DFT results

At the DFT (r2SCAN) level, As2 Cu1 S6 Tl1 Zn2 (space group No. 23) shows an E_form of -0.5 eV per atom.
According to r2SCAN+D4, Pt2 Te3(0001) (space group No. 166) has a surface energy γ of 0.2 J/m^2.
At the Boltzmann equation in the hybrid HSE06 level, ZnMnS2 (space group Pmc21) (remark: without scattering by spins) shows a κL anisotropy (max/min) at 300 K from the HSE06 phonon BTE of 1.17, a smallest eigenvalue of the HSE06 κl tensor at 300 K of 19.2 W/(m K) and a mean phonon thermal conductivity at 300 K from Boltzmann transport with the HSE06 hybrid functional of 20.73 W/(m K).
According to DFT (r2SCAN), TlSc2PS2 (space group P-3m1) has a volumetric mass density of 4.95 g/cm^3, a signed distance to the hull of all other phases (positive above) of 7 meV atom⁻¹ and an E_coh of 4.86 eV per atom.
According to DFT (r2SCAN), F1 O1 Sc1 (space group No. 11) (temperature: 300) has a r2SCAN BTE lattice thermal conductivity along c at 300 K of 11.29 W/(m K).
At the r2SCAN+U level, Co1 Mg1 Ni3 O8 (space group No. 2) shows a net magnetization of 0.1 μB/atom.
According to DFT (r2SCAN), C2 Ti1 (space group No. 15) has a volumetric mass density of 3.98 g/cm^3, a signed distance to the hull of all other phases (positive above) of 689 meV atom⁻¹, an E_coh of 6.60 eV per atom and a total DOS at the Fermi energy of 0.40 per eV per atom.
At the hybrid DFT (HSE06) level, At6 Li3 Lu1 (space group No. 5) shows a Δn at 193 nm (HSE06 bands) of 0.219 and a n(193 nm, HSE06) of 2.40.